Relaxed structures from a DFT study of a Si vacancy near the interface of HfO2/SiO2 on Si(110)

They can include metastable forms and reference structures, such as a clean host or a free molecule. Learned potentials proposed many of the starting structures, and made any amorphous part.

A periodic cell (H4Hf34O130Si121, charge -2), relaxed in HSE06:
289
Lattice="10.8885 0 0 0 11.549 0 -0.6497 0.8591 35.8661" pbc="T T T"
Si 2.617 5.871 0.17
Si 6.866 8.009 0.306
Si 2.594 9.862 0.305
Si 6.857 3.992 0.428
Si 8.149 6.012 0.373
Si 1.3 7.856 0.394
Si 8.076 10.046 0.423
Si 1.325 0.26 0.613
Si 6.671 0.412 0.618
Si 8.259 2.131 0.621
Si 2.696 2.161 0.554
Si 1.275 4.016 0.647
Si 3.907 6.009 2.13
Si 5.357 7.879 2.133
Si 3.972 9.8 2.245
Si 5.377 4.155 2.268
Si 5.245 0.226 2.418
Si 9.493 5.994 2.363
Si 9.481 9.806 2.363
Si 10.81 0.206 2.479
Si 4.022 2.217 2.452
Si 9.611 2.226 2.527
Si 0.074 7.864 2.452
Si 0.105 4.18 2.65
Si 6.603 7.882 4.144
Si 6.708 0.198 4.245
Si 6.647 4.108 4.236
Si 8.038 6.007 4.222
Si 2.597 9.797 4.206
Si 8.013 9.787 4.217
Si 1.288 0.189 4.315
Si 2.576 2.155 4.314
Si 8.012 2.167 4.264
Si 1.511 7.731 4.407
Si 1.549 4.246 4.581
Si 3.293 5.928 5.662
Si 5.062 7.743 5.947
Si 5.086 4.182 6.023
Si 5.318 0.186 6.145
Si 10.709 0.188 6.144
Si 9.394 5.993 6.141
Si 10.773 7.913 6.127
Si 3.967 9.814 6.109
Si 9.356 9.797 6.145
Si 3.975 2.115 6.169
Si 9.368 2.138 6.185
Si 10.747 4.052 6.233
Si 6.522 4.092 7.948
Si 6.477 7.827 7.896
Si 2.499 5.952 7.958
Si 7.938 5.979 7.99
Si 2.565 9.81 8.03
Si 7.897 9.754 8.01
Si 1.208 11.735 8.014
Si 6.628 0.195 8.065
Si 2.552 2.126 8.057
Si 7.928 2.163 8.059
Si 1.183 7.903 8.072
Si 1.165 4.037 8.176
Si 10.625 11.719 9.818
Si 5.262 4.031 9.943
Si 3.857 5.924 9.932
Si 9.353 5.991 9.872
Si 5.202 7.866 9.887
Si 9.279 9.791 9.93
Si 3.859 2.131 10.005
Si 9.334 2.127 9.976
Si 10.694 7.914 9.958
Si 3.876 9.816 9.998
Si 5.23 11.745 9.958
Si 10.664 4.062 10.071
Si 6.646 7.863 11.732
Si 1.057 11.726 11.709
Si 2.32 2.159 11.827
Si 6.798 4.016 11.757
Si 8.038 5.987 11.77
Si 6.617 11.758 11.839
Si 8.051 2.048 11.949
Si 2.505 5.931 11.919
Si 1.195 7.855 11.853
Si 2.464 9.837 11.923
Si 7.974 9.81 11.899
Si 0.986 4.064 12.107
Si 5.323 4.087 13.49
Si 5.1 0.419 13.587
Si 3.784 2.329 13.579
Si 5.328 7.999 13.633
Si 4.021 5.992 13.746
Si 4.031 9.91 13.698
Si -0.188 11.694 13.662
Si 9.236 5.981 13.771
Si -0.124 7.77 13.752
Si 9.431 9.669 13.79
Si 9.175 1.89 14.068
Si 10.406 3.98 14.113
O 1.167 11.833 14.658
H 5.796 0.644 14.858
H 8.263 6.191 14.881
O 6.284 8.34 14.94
O 3.254 2.771 15.122
O 5.591 3.958 15.17
O 0.767 7.802 15.177
O 8.697 9.328 15.247
O 3.46 5.471 15.254
O 3.785 9.692 15.339
O 8.213 1.466 15.386
O 0.194 4.21 15.645
Si 4.068 4.035 15.804
Si 7.223 9.22 15.896
O 6.814 10.779 16.13
Si 1.2 11.521 16.221
O 0.369 10.148 16.407
Si 0.866 8.616 16.549
Si 7.589 0.581 16.603
Si 3.388 9.892 16.86
O 2.643 11.332 16.915
O 0.479 1.144 17.009
Si -0.175 4.485 17.172
O 2.36 8.667 17.175
O 7.146 8.477 17.326
O 4.015 3.934 17.407
O 9.36 5.368 17.354
O 6.518 1.419 17.52
O 8.759 11.659 17.636
O -0.092 8.011 17.677
O 10.39 3.16 18.038
O 1.009 5.244 17.984
O 4.468 9.901 18.073
Si 0.458 1.927 18.389
Si 8.613 5.751 18.705
O 7.023 5.882 18.651
O 1.914 2.317 19.002
Si 6.504 1.808 19.094
Hf 6.831 7.944 19.15
O 8.95 7.327 19.159
Si 10.453 7.995 19.226
O 7.288 3.174 19.34
Hf 3.635 3.716 19.314
Hf 9.109 11.138 19.474
O -0.117 1.013 19.637
Si 1.213 5.53 19.582
Si 4.198 9.486 19.632
O 4.998 2.062 19.741
O 4.754 7.913 19.666
O 2.798 5.558 19.811
O 7.699 9.63 19.858
O 7.256 0.625 19.964
O 0.552 6.971 19.98
O 10.355 9.433 19.965
O 8.968 4.993 20.091
O 2.716 9.801 20.137
O 0.544 4.367 20.477
O 4.993 4.792 20.493
Hf 6.968 4.56 20.718
O 5.219 10.145 20.696
O 6.674 6.727 21.016
Hf 1.598 1.468 21.062
O 2.988 2.948 21.117
Hf 4.479 6.65 21.418
O 9.019 11.289 21.521
Hf 6.897 10.766 21.573
O 3.158 12.033 21.791
Hf 10.074 4.679 21.922
Hf 4.575 2.106 21.969
O 3.078 7.972 22.026
O 0.708 11.201 21.985
O 6.37 3.07 22.06
O 9.528 7.45 22.105
Hf 2.473 10 22.143
Hf 9.975 9.439 22.224
O 8.051 5.034 22.52
O 7.774 9.214 22.575
O 5.647 12.005 22.619
O 9.439 2.897 22.7
O 1.006 2.156 22.822
O 3.391 5.584 22.794
Hf 7.713 7.129 22.81
O 0.933 8.784 22.94
O 0.508 5.558 22.984
O 5.591 7.406 23.11
Hf 10.128 0.886 23.237
Hf 1.773 6.981 23.451
O 3.747 2.897 23.714
Hf 7.563 2.918 23.749
O 3.774 10.019 23.765
O 8.227 0.997 23.883
O 9.776 10.499 23.883
O 5.967 4.686 24.458
Hf 4.003 4.846 24.537
Hf 4.867 8.492 24.638
O 6.273 10.122 24.631
Hf 4.965 11.679 24.577
Hf 1.906 2.296 24.741
O 6.043 1.874 24.799
O 8.321 6.716 24.75
O 3.325 7.111 24.831
O 0.193 1.15 25.007
O 3.131 0.78 25.257
O 2.087 4.277 25.271
O 0.691 6.798 25.36
Hf 8.269 10.529 25.414
O 7.938 3.523 25.647
Hf 7.139 5.447 26.024
O 5.855 7.087 26.007
O 9.674 9.185 25.976
Hf 9.798 7.313 26.117
O 8.903 12.01 26.468
O 4.499 9.227 26.612
O 5.252 11.806 26.637
Hf 6.428 2.349 26.747
O 3.894 5.414 26.662
Hf 1.757 5.675 26.817
O 1.601 2.05 26.888
O 7.353 9.853 27.075
Hf -0.093 12.072 27.055
O 4.405 2.569 27.216
O 8.584 6.13 27.324
Hf 3.253 0.805 27.424
O 6.224 4.276 27.417
O 1.732 10.839 27.377
Hf 4.46 7.333 27.485
O 0.154 4.679 27.575
O 2.447 7.539 27.619
Hf 5.714 10.204 27.935
O -0.126 7.424 27.975
Hf 1.116 9.046 28.282
O 6.836 1.642 28.508
O -0.427 1.771 28.471
Hf 4.404 4.182 28.463
O 2.466 4.546 28.478
O -0.5 10.454 28.491
Hf 1.037 3.047 28.726
O 5.373 8.493 28.942
Hf 9.772 5.684 29
O 4.907 6.061 29.048
O 4.29 11.437 29.013
O 2.638 1.829 29.265
O 8.037 11.287 29.642
O 8.271 4.607 29.721
Si 9.507 10.648 29.855
Si 7.319 1.154 29.96
O 0.201 4.369 30.124
O 1.75 8.982 30.073
O 4.673 3.293 30.358
O 9.221 9.192 30.386
Hf 4.11 1.138 30.614
O 8.345 2.184 30.626
O 9.707 6.763 30.639
Hf 5.375 7.215 30.675
O 6.035 0.899 30.891
O -0.499 11.521 30.868
Si 8.193 3.734 31.072
O 7.225 7.592 31.099
Si 8.794 7.925 31.273
O 3.991 8.391 31.355
Si 2.398 8.482 31.497
O 0.448 2.323 31.573
Si 0.078 3.906 31.699
O 4.856 5.585 31.719
Si 5.211 4.036 31.766
O 6.812 3.906 31.866
O 1.785 7.035 31.859
Si -0.205 0.922 32.13
O 9.415 4.082 32.093
O 3.328 11.752 32.125
O 1.149 4.651 32.629
O 2.018 9.508 32.662
O 9.056 8.33 32.806
O 4.497 3.096 32.881
O 9.339 1.181 32.971
O 0.902 11.79 33.049
Si 1.327 6.192 33.167
Si 2.307 11.019 33.159
O -0.15 6.589 33.634
Si 9.655 7.657 34.144
O 2.349 6.421 34.391
Si 4.498 3.07 34.535
Si 9.097 1.217 34.577
O 2.758 10.951 34.706
O 8.49 6.862 34.914
H 5.403 8.822 34.916
O 8.293 2.552 35.016
O 2.962 3.061 35.023
O 5.276 4.43 34.964
O 8.348 11.389 34.984
O 5.235 1.724 35.062
O -0.528 8.773 35.065
O -0.327 1.324 35.198
H -0.42 4.67 35.466

A periodic cell (H4Hf34O130Si121, charge -3, net moment 1 μB), relaxed in HSE06:
289
Lattice="10.8885 0 0 0 11.549 0 -0.6497 0.8591 35.8661" pbc="T T T"
Si 2.607 5.884 0.165
Si 6.862 8.025 0.309
Si 2.586 9.88 0.294
Si 6.851 4.011 0.441
Si 8.145 6.029 0.38
Si 1.292 7.873 0.391
Si 8.066 10.066 0.429
Si 1.316 0.276 0.615
Si 6.661 0.433 0.619
Si 8.251 2.149 0.632
Si 2.689 2.176 0.563
Si 1.268 4.03 0.651
Si 3.898 6.023 2.127
Si 5.351 7.891 2.132
Si 3.965 9.812 2.239
Si 5.37 4.169 2.28
Si 5.24 0.237 2.421
Si 9.493 6.007 2.368
Si 9.476 9.817 2.365
Si 10.807 0.216 2.484
Si 4.018 2.228 2.459
Si 9.61 2.237 2.533
Si 0.073 7.877 2.454
Si 0.104 4.192 2.656
Si 6.601 7.887 4.142
Si 6.706 0.203 4.246
Si 6.646 4.114 4.243
Si 8.038 6.013 4.225
Si 2.596 9.799 4.204
Si 8.012 9.791 4.221
Si 1.289 0.193 4.317
Si 2.576 2.159 4.322
Si 8.011 2.173 4.268
Si 1.512 7.731 4.404
Si 1.552 4.251 4.586
Si 3.3 5.923 5.673
Si 5.066 7.741 5.946
Si 5.091 4.179 6.035
Si 5.321 0.183 6.148
Si 10.713 0.187 6.145
Si 9.398 5.993 6.143
Si -0.111 7.913 6.128
Si 3.967 9.811 6.106
Si 9.358 9.796 6.147
Si 3.978 2.112 6.175
Si 9.371 2.138 6.185
Si 10.751 4.053 6.237
Si 6.484 7.82 7.893
Si 6.529 4.084 7.957
Si 2.505 5.945 7.966
Si 7.945 5.972 7.993
Si 7.903 9.748 8.013
Si 2.571 9.804 8.029
Si 1.213 11.729 8.014
Si 2.559 2.12 8.063
Si 7.936 2.156 8.06
Si 1.187 7.897 8.073
Si 6.633 11.738 8.069
Si 1.17 4.029 8.18
Si 10.632 11.709 9.817
Si 3.868 5.912 9.936
Si 9.362 5.976 9.874
Si 5.213 7.853 9.882
Si 9.284 9.781 9.934
Si 3.867 2.12 10.01
Si 9.341 2.117 9.974
Si 5.273 4.019 9.954
Si 10.699 7.902 9.96
Si 3.888 9.804 9.992
Si 5.24 11.735 9.965
Si 10.675 4.05 10.077
Si 6.662 7.844 11.721
Si 1.074 11.709 11.7
Si 2.334 2.144 11.834
Si 6.805 4 11.773
Si 8.05 5.968 11.773
Si 1.206 7.836 11.849
Si 8.064 2.035 11.946
Si 2.52 5.915 11.923
Si 2.474 9.817 11.909
Si 7.982 9.797 11.903
Si 6.624 11.746 11.85
Si 1 4.051 12.113
Si 5.33 4.069 13.512
Si 5.101 0.398 13.599
Si 3.791 2.315 13.595
Si 5.345 7.979 13.617
Si -0.112 7.75 13.747
Si 4.041 9.882 13.679
Si -0.161 11.668 13.655
Si 4.032 5.975 13.756
Si 9.251 5.96 13.773
Si 9.447 9.648 13.788
Si 9.213 1.87 14.05
Si 10.43 3.965 14.126
O 1.193 11.805 14.644
H 5.792 0.594 14.877
H 8.276 6.174 14.881
O 6.315 8.334 14.901
O 3.253 2.764 15.124
O 5.586 3.945 15.187
O 0.77 7.782 15.17
O 8.727 9.283 15.24
O 8.252 1.426 15.343
O 3.465 5.459 15.255
O 3.79 9.623 15.305
O 0.217 4.194 15.648
Si 4.063 4.024 15.837
Si 7.25 9.185 15.894
O 6.861 10.75 16.111
Si 1.238 11.497 16.213
O 0.395 10.13 16.394
Si 0.871 8.592 16.549
Si 7.655 0.546 16.584
Si 3.41 9.837 16.834
O 2.691 11.29 16.873
O 0.555 1.137 17
Si -0.138 4.457 17.189
O 2.371 8.626 17.153
O 7.153 8.415 17.297
O 3.995 3.921 17.428
O 9.39 5.326 17.364
O 6.604 1.42 17.466
O 8.837 11.618 17.587
O -0.085 7.992 17.674
O 10.431 3.121 18.035
O 1.047 5.213 17.991
O 4.498 9.831 18.029
Si 0.504 1.894 18.399
O 7.046 5.847 18.623
Si 8.63 5.708 18.713
O 1.947 2.289 19.03
Si 6.536 1.773 19.055
Hf 6.841 7.894 19.142
O 8.974 7.283 19.156
Si 10.473 7.953 19.232
O 7.338 3.124 19.358
Hf 3.712 3.611 19.372
Hf 9.144 11.101 19.449
O -0.079 0.964 19.62
O 5.023 2.011 19.611
Si 1.261 5.488 19.596
O 4.747 7.833 19.612
Si 4.205 9.41 19.589
O 7.757 9.576 19.778
O 7.29 0.563 19.885
O 2.836 5.512 19.852
O 0.584 6.932 19.969
O 10.391 9.392 19.966
O 8.98 4.958 20.102
O 2.729 9.752 20.084
O 0.566 4.335 20.484
O 5.031 4.77 20.484
O 5.258 10.04 20.629
Hf 6.979 4.492 20.74
O 6.69 6.69 20.998
Hf 1.649 1.441 21.075
O 3.063 2.878 21.178
Hf 4.459 6.604 21.39
Hf 6.917 10.71 21.501
O 9.031 11.257 21.493
O 3.178 11.95 21.741
Hf 10.091 4.663 21.924
O 3.065 7.95 21.984
O 0.713 11.18 21.985
O 6.365 3.041 22.092
O 9.54 7.405 22.095
Hf 2.474 9.97 22.1
Hf 9.973 9.41 22.211
Hf 4.562 2.031 22.261
O 8.064 4.995 22.54
O 7.793 9.169 22.526
O 5.779 11.912 22.57
O 9.467 2.863 22.677
O 1.043 2.118 22.848
O 3.37 5.601 22.797
Hf 7.712 7.103 22.787
O 0.929 8.769 22.924
O 0.514 5.537 23.003
O 5.588 7.402 23.084
Hf 10.164 0.863 23.241
Hf 1.772 6.981 23.443
Hf 7.593 2.887 23.737
O 3.757 9.997 23.741
O 3.651 3.047 23.836
O 8.274 0.991 23.941
O 9.768 10.474 23.871
O 5.923 4.754 24.476
Hf 4.897 11.676 24.507
Hf 3.964 4.931 24.584
Hf 4.908 8.51 24.612
O 6.291 10.094 24.607
O 5.998 1.902 24.714
O 8.307 6.735 24.747
Hf 1.883 2.357 24.777
O 3.316 7.141 24.827
O 0.171 1.159 25.029
O 3.083 0.815 25.291
O 2.019 4.353 25.338
O 0.664 6.842 25.364
Hf 8.253 10.565 25.391
O 7.893 3.53 25.639
Hf 7.116 5.461 26.011
O 5.841 7.115 26.017
O 9.664 9.224 26
Hf 9.769 7.352 26.106
O 8.877 12.024 26.496
O 4.486 9.268 26.593
O 5.238 11.871 26.613
Hf 6.347 2.365 26.696
O 3.846 5.476 26.707
O 1.561 2.086 26.914
Hf 1.7 5.733 26.852
O 7.34 9.883 27.066
Hf -0.129 12.097 27.066
O 4.342 2.616 27.211
O 8.559 6.167 27.328
Hf 3.223 0.835 27.407
O 6.175 4.304 27.394
O 1.701 10.866 27.393
Hf 4.443 7.385 27.48
O 0.107 4.696 27.595
O 2.434 7.608 27.631
Hf 5.695 10.25 27.893
O -0.121 7.422 27.966
Hf 1.093 9.078 28.281
O 6.811 1.727 28.479
O -0.453 1.785 28.502
Hf 4.368 4.232 28.455
O 2.426 4.59 28.513
O 10.358 10.465 28.509
Hf 1.007 3.073 28.729
O 5.357 8.546 28.944
Hf 9.739 5.72 28.99
O 4.272 11.474 29
O 4.894 6.105 29.05
O 2.607 1.859 29.281
O 8.018 11.362 29.607
O 8.227 4.676 29.746
Si 7.293 1.225 29.923
Si 9.464 10.689 29.852
O 0.158 4.397 30.135
O 1.708 9.015 30.087
O 4.642 3.333 30.361
O 9.119 9.255 30.411
Hf 4.085 1.168 30.59
O 8.317 2.24 30.621
O 9.696 6.826 30.628
Hf 5.35 7.258 30.663
O 6.016 0.957 30.863
O -0.534 11.542 30.881
Si 8.159 3.785 31.082
O 7.197 7.596 31.138
Si 8.761 7.958 31.276
O 3.963 8.426 31.359
Si 2.371 8.514 31.496
O 0.416 2.353 31.592
Si 0.043 3.936 31.702
O 4.823 5.627 31.72
Si 5.18 4.078 31.76
O 6.781 3.944 31.885
O 1.765 7.065 31.869
Si -0.23 0.948 32.13
O 9.383 4.119 32.111
O 3.31 11.782 32.12
O 1.122 4.674 32.635
O 1.996 9.533 32.674
O 9.046 8.354 32.814
O 4.474 3.143 32.892
O 9.317 1.204 32.98
Si 2.289 11.05 33.148
O 0.879 11.817 33.054
Si 1.314 6.212 33.166
O -0.156 6.613 33.658
Si 9.642 7.679 34.146
O 2.34 6.429 34.395
Si 4.489 3.1 34.536
Si 9.085 1.239 34.582
O 2.744 10.982 34.701
O 8.48 6.879 34.92
H 5.401 8.833 34.919
O 8.281 2.573 35.028
O 2.957 3.081 35.038
O 5.264 4.455 34.985
O 8.341 11.41 34.995
O 5.229 1.753 35.066
O -0.548 8.794 35.079
O -0.341 1.35 35.21
H -0.431 4.678 35.476

A periodic cell (H4Hf34O130Si121, charge +2), relaxed in r2SCAN:
289
Lattice="10.8885 0 0 0 11.549 0 -0.6497 0.8591 35.8661" pbc="T T T"
Si 2.505 5.892 0.034
Si 6.823 8.05 0.236
Si 2.565 9.921 0.203
Si 8.099 6.042 0.279
Si 1.248 7.938 0.255
Si 6.827 4.023 0.358
Si 8.002 10.105 0.362
Si 2.654 2.191 0.494
Si 1.281 0.298 0.551
Si 6.61 0.469 0.591
Si 8.234 2.166 0.575
Si 1.213 4.03 0.597
Si 4.117 6.017 1.779
Si 5.369 7.973 2.115
Si 10.776 7.933 2.234
Si 3.92 9.846 2.178
Si 5.402 4.106 2.268
Si 9.405 6.004 2.301
Si 9.378 9.918 2.321
Si 5.219 0.251 2.416
Si 3.976 2.234 2.408
Si 10.808 0.248 2.45
Si 9.597 2.264 2.495
Si 0.081 4.241 2.615
Si 6.585 7.877 4.141
Si 6.679 0.215 4.248
Si 6.669 4.098 4.239
Si 8.026 6.013 4.209
Si 1.013 8.183 4.233
Si 7.984 9.796 4.223
Si 2.618 9.86 4.175
Si 1.257 0.275 4.313
Si 2.611 2.239 4.318
Si 8.034 2.161 4.258
Si 1.515 4.347 4.585
Si 3.602 5.75 5.985
Si 5.089 7.727 5.976
Si 5.243 4.027 6.121
Si 3.927 9.772 6.129
Si 10.723 0.202 6.164
Si 3.962 2.069 6.204
Si 9.387 2.157 6.19
Si 9.344 5.978 6.157
Si 10.713 7.886 6.203
Si 9.332 9.835 6.151
Si 5.312 11.689 6.157
Si 10.764 4.091 6.277
Si 6.489 7.809 7.946
Si 7.908 9.735 8.046
Si 1.202 11.727 8.048
Si 2.557 2.106 8.102
Si 7.984 2.121 8.102
Si 6.593 4.045 8.062
Si 2.523 5.912 8.095
Si 7.953 5.962 8.05
Si 1.219 7.888 8.095
Si 2.569 9.807 8.07
Si 6.631 11.73 8.084
Si 1.164 4.016 8.235
Si 9.372 5.982 9.929
Si 5.215 7.856 9.931
Si 10.636 11.683 9.861
Si 3.874 2.11 10.05
Si 9.35 2.101 10.041
Si 5.28 4.004 10.017
Si 3.887 5.911 10.04
Si -0.167 7.892 9.988
Si 3.888 9.808 10.04
Si 9.284 9.769 9.975
Si 5.256 11.726 10.001
Si 10.676 4.035 10.136
Si 2.315 2.125 11.847
Si 6.823 4.019 11.817
Si 8.066 5.987 11.834
Si 6.665 7.867 11.763
Si 1.059 11.697 11.75
Si 1.206 7.853 11.899
Si 6.636 11.754 11.898
Si 8.077 2.035 12.017
Si 2.506 5.904 11.996
Si 2.498 9.816 11.981
Si 8.012 9.796 11.968
Si 0.986 4.048 12.178
Si 5.334 4.054 13.535
Si 5.12 0.42 13.648
Si 3.757 2.323 13.61
Si 5.368 7.973 13.679
Si -0.153 11.703 13.723
Si 4.008 6 13.817
Si 9.25 5.984 13.845
Si -0.086 7.757 13.826
Si 4.057 9.908 13.786
Si 9.473 9.673 13.875
Si 9.185 1.887 14.147
Si 10.423 3.973 14.198
O 1.225 11.877 14.657
H 5.758 0.788 14.918
H 8.249 6.186 14.928
O 6.373 8.319 14.913
O 3.233 2.768 15.129
O 5.58 3.942 15.191
O 0.846 7.781 15.2
O 3.456 5.448 15.285
O 8.748 9.303 15.306
O 8.191 1.464 15.399
O 3.861 9.632 15.395
O 0.253 4.226 15.67
Si 4.059 4.01 15.869
Si 7.253 9.211 15.945
O 6.817 10.776 16.049
Si 1.25 11.536 16.236
O 0.434 10.143 16.337
Si 7.58 0.554 16.638
Si 0.909 8.615 16.588
Si 3.437 9.895 16.927
O 2.71 11.345 16.883
O 0.495 1.143 17.004
Si -0.137 4.5 17.219
O 2.397 8.676 17.219
O 9.394 5.383 17.34
O 7.137 8.472 17.344
O 4.016 3.9 17.441
O 6.493 1.382 17.524
O 8.767 11.609 17.613
O -0.092 8.031 17.673
O 10.405 3.155 18.031
O 1.059 5.261 17.992
O 4.523 9.927 18.115
Si 0.466 1.917 18.408
O 7.034 5.881 18.615
Si 8.622 5.749 18.7
O 1.925 2.299 19.006
Si 6.488 1.79 19.113
O 8.966 7.323 19.158
Hf 6.831 7.921 19.205
Si 10.458 8.002 19.24
O 7.283 3.159 19.315
Hf 3.637 3.711 19.384
Hf 9.1 11.125 19.5
O -0.127 0.994 19.63
Si 1.249 5.553 19.606
O 4.757 7.898 19.661
Si 4.218 9.476 19.676
O 4.983 2.045 19.752
O 2.834 5.582 19.84
O 7.7 9.615 19.866
O 7.244 0.602 19.965
O 0.588 6.997 19.976
O 10.367 9.446 19.96
O 8.985 4.971 20.072
O 2.722 9.808 20.127
O 0.57 4.372 20.464
O 5.015 4.77 20.506
Hf 6.992 4.534 20.723
O 5.227 10.107 20.763
O 6.701 6.709 21
Hf 1.605 1.443 21.078
O 2.983 2.951 21.146
Hf 4.482 6.634 21.431
O 9.025 11.287 21.527
Hf 6.908 10.757 21.623
O 3.174 12.024 21.798
Hf 10.093 4.657 21.921
Hf 4.583 2.102 22
O 6.391 3.045 22.046
O 3.083 7.962 22.013
O 0.716 11.191 21.985
O 9.548 7.43 22.069
Hf 9.995 9.422 22.226
Hf 2.486 9.989 22.152
O 8.073 5.017 22.523
O 7.798 9.194 22.579
O 5.655 12.005 22.625
O 9.444 2.867 22.671
O 1.011 2.157 22.821
O 3.396 5.568 22.796
Hf 7.739 7.116 22.808
O 0.942 8.774 22.947
O 0.519 5.537 22.991
O 5.606 7.396 23.094
Hf 10.133 0.875 23.229
Hf 1.777 6.97 23.457
O 3.753 2.892 23.725
Hf 7.579 2.911 23.742
O 3.787 10.012 23.761
O 8.229 0.972 23.886
O 9.781 10.48 23.882
O 5.987 4.687 24.431
Hf 4.019 4.836 24.539
Hf 4.885 8.485 24.622
O 6.3 10.117 24.608
Hf 4.982 11.67 24.578
Hf 1.906 2.294 24.737
O 8.342 6.755 24.747
O 6.044 1.882 24.78
O 3.335 7.113 24.831
O 0.181 1.14 25.004
O 3.137 0.765 25.247
O 2.08 4.278 25.267
O 0.684 6.817 25.355
Hf 8.286 10.536 25.406
O 7.965 3.52 25.637
Hf 7.16 5.449 26.003
O 5.865 7.078 25.993
O 9.765 9.252 26.019
Hf 9.803 7.364 26.117
O 8.852 12.034 26.491
O 3.893 5.415 26.65
O 4.523 9.235 26.602
O 5.299 11.805 26.633
Hf 6.454 2.346 26.727
Hf 1.75 5.684 26.799
O 1.597 2.041 26.867
O 7.383 9.779 27.047
Hf -0.115 12.059 27.04
O 4.4 2.564 27.159
O 8.584 6.15 27.321
Hf 3.262 0.789 27.39
O 6.226 4.283 27.383
O 1.733 10.84 27.359
O 0.142 4.661 27.546
Hf 4.469 7.332 27.463
O 2.457 7.554 27.608
Hf 5.757 10.191 27.915
O -0.111 7.407 27.979
Hf 1.123 9.051 28.241
Hf 4.395 4.168 28.408
O -0.424 1.741 28.486
O 6.777 1.706 28.541
O 2.459 4.559 28.468
O -0.513 10.445 28.47
Hf 1.04 3.039 28.667
O 5.38 8.491 28.943
Hf 9.778 5.671 28.953
O 4.904 6.045 29.032
O 4.302 11.423 28.997
O 2.647 1.834 29.233
O 7.991 11.299 29.585
O 8.265 4.611 29.706
Si 9.449 10.621 29.794
Si 7.291 1.168 29.958
O 0.197 4.33 30.105
O 1.735 9.029 30.06
O 4.67 3.285 30.321
O 9.102 9.153 30.276
Hf 4.107 1.129 30.554
O 8.346 2.175 30.631
O 9.75 6.738 30.635
Hf 5.353 7.203 30.634
O 6.028 0.906 30.926
O 10.323 11.445 30.875
Si 8.18 3.735 31.05
O 7.214 7.48 31.104
Si 8.771 7.88 31.184
O 3.983 8.391 31.364
Si 2.39 8.496 31.454
O 0.435 2.282 31.596
Si 0.057 3.869 31.663
Si 5.199 4.044 31.702
O 4.808 5.585 31.719
O 1.758 7.04 31.805
O 6.798 3.909 31.864
Si -0.248 0.884 32.088
O 9.402 4.066 32.095
O 3.258 11.775 32.082
O 1.115 4.632 32.624
O 9.047 8.351 32.721
O 2 9.478 32.679
O 4.473 3.111 32.848
O 9.289 1.176 32.934
Si 1.301 6.182 33.077
Si 2.256 11.019 33.09
O 0.816 11.742 33.082
O -0.136 6.613 33.668
Si 9.63 7.69 34.041
O 2.331 6.41 34.34
Si 9.037 1.257 34.507
Si 4.443 3.103 34.463
O 2.756 10.993 34.66
O 8.476 6.908 34.874
H 5.3 8.876 34.892
O 8.211 2.584 34.967
O 2.909 3.103 34.983
O 5.199 4.464 34.962
O -0.594 8.846 34.978
O 8.298 11.427 34.965
O 5.167 1.769 35.066
O -0.417 1.407 35.206
H -0.526 4.689 35.464
